Simulation summary

Q: What does PBEsol+DMFT give for RuW (space group Pmma, orthorhombic)?
A: The largest local d moment surviving at long times in the paramagnet is 0.078 μ_B, the maximum equal-time d-shell moment is 1.519 μ_B and the mass enhancement m*/m is 1.072.

Q: What does PBEsol+DMFT give for AlFeO2Sc6 (space group Fm-3m, cubic)?
A: The largest local d moment surviving at long times in the paramagnet is 2.477 μ_B and the maximum equal-time d-shell moment is 2.722 μ_B.

Task: estimate the PBEsol+DMFT result for CoGeTi (space group P-62m, hexagonal) (biaxially strained by +3.6% in the (0001) plane).
Answer: largest local d moment surviving at long times in the paramagnet 0.385 μ_B, maximum equal-time d-shell moment 1.621 μ_B and mass enhancement m*/m 1.510

Task: estimate the PBEsol+DMFT result for AsPbTi2Zr2 (space group I4mm, tetragonal).
Answer: largest local d moment surviving at long times in the paramagnet 0.324 μ_B, maximum equal-time d-shell moment 1.677 μ_B and mass enhancement m*/m 1.266

Task: estimate the PBEsol+DMFT result for CrSe4Te2W2 (space group P3m1, trigonal) (uniaxially strained by -3.6% along [0001]) (remark: not the ground state).
Answer: largest local d moment surviving at long times in the paramagnet 0.230 μ_B and maximum equal-time d-shell moment 2.124 μ_B

Task: estimate the PBEsol+DMFT result for FeLiO6Ti2 (space group R3, rhombohedral) (remark: not the ground state).
Answer: largest local d moment surviving at long times in the paramagnet 4.665 μ_B and maximum equal-time d-shell moment 4.699 μ_B

Task: estimate the PBEsol+DMFT result for GeO4Ti (space group I41/a, tetragonal).
Answer: largest local d moment surviving at long times in the paramagnet 0.034 μ_B and maximum equal-time d-shell moment 1.155 μ_B

Q: What does PBEsol+DMFT give for face-centered cubic Ru?
A: The largest local d moment surviving at long times in the paramagnet is 0.143 μ_B, the maximum equal-time d-shell moment is 1.597 μ_B and the mass enhancement m*/m is 1.223.